First-principles data

Sc2Rh4ZnAl (space group #166) by PET-OMat-S (machine-learned potential) -> volume 15.2 Å³ per atom